rev-vdW-DF2 predicts that I elimination from adsorbed cyclo[CH(SiI)CHCHCHCH] to adsorbed cyclo[CH(Si)CHCHCHCH] plus adsorbed I on the Si-terminated Mo$_{5}$Si$_{3}$(110) surface (remark: the barrier may be far too high, as the path may not begin at the reactant's lowest pose) has a d$_{TS}$(I-Si), breaking bond of 3.31 angstrom, an imaginary frequency of the transition state (magnitude, rigid slab) of 26 cm⁻¹, a net QTAIM charge on the adsorbate in the transition state of -1.41 e and a ZPE difference between transition state and initial state of 0.00 eV.